Simulation summary

- GaSb, [001] axis strained by +1.6%, remaining dimensions unchanged: PBE+D3 energy relative to the unstrained cell 1.691 meV/atom, uniaxial stress, positive in tension 1.196 GPa
- ordered WS1.5Se0.5 (space group P-3m1), biaxially strained by -1.2% in the (0001) plane: GFN1-xTB (tight binding) energy relative to the unstrained cell 3.677 meV/atom, mean in-plane stress, positive in tension -2.882 GPa
- YSc4GaN6 (space group Cmmm), biaxially strained by +1.6% in the (010) plane: PBEsol energy relative to the unstrained cell 6.965 meV/atom, mean in-plane stress, positive in tension 5.824 GPa
- ordered Ba0.5Sr0.5TaO3 (space group P4/mmm), uniaxial strain ε = +0.8% along [100]: PBEsol energy relative to the unstrained cell 0.688 meV/atom, uniaxial stress, positive in tension 2.338 GPa